| Compound | Space group | Case | Theory | Atomic volume [Å³ per atom] |
|---|---|---|---|---|
| ordered Sn0.5Si0.5P | I-42d, No. 122 | - | PET-MAD-S 1.6 (machine-learned potential) | 21.6 |
| SnGe6Se3S2Te2 | Imm2, No. 44 | at 2 GPa | PET-MAD-S 1.6 (machine-learned potential) | 23.5 |